Simulation summary

LAK gives a free-standing 2D crystal of BiSbS3 a CBM depth below vacuum of 4.82 eV. LDA gives a free-standing 2D crystal of SnBeS2 [Cm, no. 8] (1-layer-thick film) (remark: doubtful) an ionization potential of 6.12 eV. MEAM (force field) predicts that PdNi2 [P-3m1] (remark: without LO-TO splitting) has a highest-frequency Γ mode without LO–TO splitting of 254 cm⁻¹. r2SCAN predicts that SnGe4SeTe4 [R3m] has a lattice constant a of 4.194 Å, a c of 55.31 Å, a crystal density of 5.905 g/cm^3, an average distance from each atom to its closest neighbor of 2.816 Å and a min. internuclear distance of 2.809 Å.